- anatase TiO2 with 1 Mg for Ti and 2 interstitial H in 16 formula units, lowest arrangement found, stress-free, space group P1, the ideal anatase cell's axes a ≤ b: DFT-LDA (remark: the same calculation in r2SCAN+rVV10 missed its lab check) soft phonon frequency for polarization along a 257 cm^-1, soft TO mode frequency for E ∥ b 256 cm^-1, soft-mode frequency along the c axis 339 cm^-1, relative weight of the soft mode in the phonon part of the permittivity (E ∥ a) 0.25, relative weight of the soft mode in the phonon part of the permittivity (E ∥ b) 0.21, proportion of the ionic dielectric response along c arising from the soft phonon 0.64